Simulation summary

| compound | case | method | remark | result |
|---|---|---|---|---|
| methylated amorphous SiO2 (a model of SiOCH), with 2.8 Si-CH3 and 1.4 OH per nm² | reaction C2H3O2* + NH3 → AcOH + NH2* at a full inhibitor layer of acetic acid (bound by AcOH + OH* → C2H3O2* + H2O; 0.7 per nm²), 1.45 nm² cell | optB88-vdW//r2SCAN+rVV10 | r2SCAN+rVV10 missed its lab check on layers' densities and losses; a higher saddle may lie on the way; one patch of a glass that a learned potential made; the slab may have a lower form | E<sub>TS</sub> − E<sub>IS</sub>, with the adsorbed state as initial state (IS) 0.65 eV; E<sub>TS</sub> relative to the separated reactants 0.26 eV |
| a-HfO<sub>2</sub> (6.7 OH/nm²) | reaction O-H* + Hf(NEtMe)4 → O-Hf(NEtMe)3* + HNEtMe (Hf(NEtMe)4 = tetrakis(ethylmethylamido)hafnium) at a full inhibitor layer of ethanol (bound by EtOH + OH* → C2H5O* + H2O; 5.9 per nm²), 1.19 nm² of surface per supercell | ωB97M-V//r2SCAN+rVV10 | not checked against measurements; a lower path may exist; crowded by its periodic images; from a constrained structure, not a true saddle; one patch of a glass that a learned potential made | E<sub>TS</sub> − E<sub>IS</sub>, with the adsorbed state as initial state (IS) 5.06 eV |
| bare NiAl(110) slab | reaction BuSH → SH* + C4H9* (BuSH = butanethiol), 0.92 nm² of surface per supercell | rev-vdW-DF2//r2SCAN+rVV10 | r2SCAN+rVV10 missed its lab check on barriers | E<sub>TS</sub> − E<sub>IS</sub>, with the adsorbed state as initial state (IS) 1.06 eV; E<sub>TS</sub> relative to the separated reactants 0.23 eV |
| wurtzite-structure (B4) CoO(0001) with 5.7 bridging OH per nm², standing in for the native oxide of cobalt | reaction O-H* + RuCpEt(CO)2 → O-RuEt(CO)2* + CpH (RuCpEt(CO)2 = dicarbonyl(cyclopentadienyl)(ethyl)ruthenium), 1.40 nm² of surface per supercell | rev-vdW-DF2//r2SCAN+rVV10 | r2SCAN+rVV10 missed its lab check on barriers; this method nearly closes the oxide's gap | E<sub>TS</sub> − E<sub>IS</sub>, with the adsorbed state as initial state (IS) 0.99 eV; E<sub>TS</sub> relative to the separated reactants 0.46 eV |
| pristine W(110) | reaction SiMe2(tBu)(NMe2) → C8H20NSi* + H* (by C-H scission; SiMe2(tBu)(NMe2) = (tert-butyl)(dimethylamino)dimethylsilane), 1.13 nm² of surface per supercell | optB88-vdW//r2SCAN+rVV10 | r2SCAN+rVV10 missed its lab check on barriers | E<sub>TS</sub> − E<sub>IS</sub>, with the adsorbed state as initial state (IS) 0.44 eV; E<sub>TS</sub> relative to the separated reactants -0.55 eV |
| bare TiN(100) slab | reaction Y(MeCp)3 → C18H20Y* + H* (by C-H scission, with the H going to the surface's N; Y(MeCp)3 = tris(methylcyclopentadienyl)yttrium), 1.16 nm² of surface per supercell | optB88-vdW//r2SCAN+rVV10 | r2SCAN+rVV10 missed its lab check on barriers | E<sub>TS</sub> − E<sub>IS</sub>, with the adsorbed state as initial state (IS) 1.20 eV; E<sub>TS</sub> relative to the separated reactants 0.04 eV |
| amorphous WO3 with 4.1 OH per nm² (a model of tungsten's native oxide), carrying the product of O-H* + Ru(cymene)(chd) → O-Ru(chd)(cymene·H)* | reaction Ru(chd)(cymene·H)* + H2 → Ru(cymene·H)(H2)* + chd, 1.46 nm² cell | optB88-vdW//r2SCAN+rVV10 | not checked against measurements; a higher saddle may lie on the way; a lower path may exist; an unconfirmed saddle; one patch of a glass that a learned potential made | E<sub>TS</sub> − E<sub>IS</sub>, with the adsorbed state as initial state (IS) 1.14 eV; E<sub>TS</sub> relative to the separated reactants 1.04 eV |
| Si(100)-(2×1), with one H on each dimer atom | reaction SnCl4 → SnCl3* + Cl*, 1.18 nm² cell | optB88-vdW//r2SCAN+rVV10 | r2SCAN+rVV10 missed its lab check on barriers; an approximate top, which may be no true saddle | E<sub>TS</sub> − E<sub>IS</sub>, with the adsorbed state as initial state (IS) 1.15 eV; E<sub>TS</sub> relative to the separated reactants 0.64 eV |
| amorphous MoO3 with 4.1 OH per nm² (a model of molybdenum's native oxide), carrying the product of O-H* + Ru(EtCp)(dmpd) → O-Ru(EtCp)* + Hdmpd | reaction Ru(EtCp)* + H2 → RuH* + EtCpH, 1.46 nm² of surface per supercell | optB88-vdW//r2SCAN+rVV10 | not checked against measurements; from a constrained structure, not a true saddle; one patch of a glass that a learned potential made; the precursor's own reaction is doubtful | E<sub>TS</sub> − E<sub>IS</sub>, with the adsorbed state as initial state (IS) 1.07 eV; E<sub>TS</sub> relative to the separated reactants 0.93 eV |
| Cp2MoH2-exposed amorphous TiO<sub>2</sub> (4.1 OH·nm⁻²) carrying O-MoH(C<sub>5</sub>H<sub>5</sub>)<sub>2</sub>* from reaction with O-H*, with H<sub>2</sub> released | reaction MoH(C5H5)2* + H2 → MoH2(C5H5)2* + H* (with that H on an atom that held the fragment, and then MoC10H12 leaves to the gas), 1.46 nm² of surface per supercell | optB88-vdW//r2SCAN+rVV10 | not checked against measurements; an approximate top, which may be no true saddle; one patch of a glass that a learned potential made | E<sub>TS</sub> − E<sub>IS</sub>, with the adsorbed state as initial state (IS) 0.66 eV; E<sub>TS</sub> relative to the separated reactants 0.54 eV |
| Cu<sub>2</sub>O(100) with 5.6 μ-OH/nm² (a copper native-oxide model) bearing the O-MoO<sub>2</sub>Br* product of O-H* + MoO<sub>2</sub>Br<sub>2</sub> → O-MoO<sub>2</sub>Br* + HBr | reaction MoO2Br* + H2 → MoHO2* + HBr, 1.43 nm² of surface per supercell | r2SCAN+rVV10 | not checked against measurements | E<sub>TS</sub> − E<sub>IS</sub>, with the adsorbed state as initial state (IS) 1.43 eV; E<sub>TS</sub> relative to the separated reactants 1.33 eV; reaction energy with the products still adsorbed, referenced to the separated reactants 1.11 eV; E(separated products) − E(separated reactants) 1.49 eV; byproduct desorption energy, E<sub>des</sub> 0.38 eV |
| β-Si3N4(0001) with 6.0 OH and 6.0 NH per nm², carrying the product of O-H* + Ru(dmpd)2 → O-Ru(dmpd)* + Hdmpd | reaction Ru(dmpd)* + H2 → RuH(dmpd)* + H* (with that H on an atom that held the fragment), 1.50 nm² of surface per supercell | HSE06-D3(BJ)//r2SCAN+rVV10 | not checked against measurements; the precursor's own reaction is doubtful; the slab has a lower form | E<sub>TS</sub> − E<sub>IS</sub>, with the adsorbed state as initial state (IS) 0.76 eV; E<sub>TS</sub> relative to the separated reactants 0.47 eV; reaction energy with the products still adsorbed, referenced to the separated reactants 0.00 eV |
| bare Ru(0001) | reaction C2H5S* → C2H4 + SH* at a full inhibitor layer of diethyl disulfide (bound by Et2S2 → 2 C2H5S*; 2.5 per nm²), 1.57 nm² cell | r2SCAN+rVV10 | this method missed its lab check on layers' densities and losses; a higher saddle may lie on the way; the saddle may be that of another motion | activation energy 1.59 eV |
| bare TiC(100) slab | reaction MoOCl4 → MoCl4* + O*, 1.21 nm² of surface per supercell | rev-vdW-DF2//r2SCAN+rVV10 | r2SCAN+rVV10 missed its lab check on barriers | E<sub>TS</sub> − E<sub>IS</sub>, with the adsorbed state as initial state (IS) 1.68 eV; E<sub>TS</sub> relative to the separated reactants -1.85 eV |
| Co(0001) surface with a full monolayer of hydrogen adsorbed at fcc sites | reaction Ru(tmm)(CO)3 → Ru(tmm)(CO)2* + CO* (Ru(tmm)(CO)3 = tricarbonyl(trimethylenemethane)ruthenium), 0.84 nm² of surface per supercell | optB88-vdW//r2SCAN+rVV10 | r2SCAN+rVV10 missed its lab check on barriers; a lower path may exist | E<sub>TS</sub> − E<sub>IS</sub>, with the adsorbed state as initial state (IS) 2.12 eV; E<sub>TS</sub> relative to the separated reactants 1.53 eV |
| OH-terminated disordered RuO<sub>2</sub> layer on Ru(0001) at 3.8 OH/nm², modelling native ruthenium oxide | reaction O-H* + HfCpCl3 → O-HfCl3* + CpH (HfCpCl3 = trichloro(cyclopentadienyl)hafnium), 1.57 nm² of surface per supercell | r2SCAN+rVV10 | this method missed its lab check on barriers; a structure isn't fully relaxed; includes a change of the surface's moments; one patch of a glass that a learned potential made | E<sub>TS</sub> − E<sub>IS</sub>, with the adsorbed state as initial state (IS) 1.13 eV |